bare Cu(111) versus methylated amorphous SiO₂ (a model of SiOCH), with 2.8 Si-CH₃ and 1.4 OH per nm², initial uptake of bis(diethylamino)silane with no inhibitor, precursor at 10 Pa by transition-state theory on optB88-vdW//r2SCAN+rVV10 (no better than guessing on published processes) (remark: r2SCAN+rVV10 missed its lab check on sticking probabilities; first steps on ideal surfaces, not a film's selectivity; one patch of a glass that a learned potential made; the slab may have a lower form; this approach missed its lab check on selectivity; uptake on Cu(111) may be too high; uptake on SiOCH may be too high) -> log10 of the uptake rate on Cu(111) over that on SiOCH (150 °C) 0.0, log10 of the uptake rate on Cu(111) over that on SiOCH (250 °C) 0.5, log10 of the uptake rate on Cu(111) over that on SiOCH (350 °C) 1.5